Computed values

Q: What does r²SCAN+rVV10 give for Mg<sub>5</sub>Sr<sub>3</sub>Se<sub>8</sub> (R-3m)?
A: The computed VBM–CBM gap is 2.65 eV.

Task: estimate the hybrid DFT (HSE06) result for AlSb (Pm-3n).
Answer: computed VBM–CBM gap 1.28 eV
As measured, AlSb (phase not stated) has a band gap of 1.6 eV (indirect, approximate absorption edge, optical absorption).

Task: estimate the r²SCANh result for In<sub>3</sub>ScO<sub>6</sub> (R-3).
Answer: computed VBM–CBM gap 3.37 eV

Task: estimate the hybrid DFT (HSE06) result for LuO(OH) (I4/m).
Answer: computed VBM–CBM gap 4.48 eV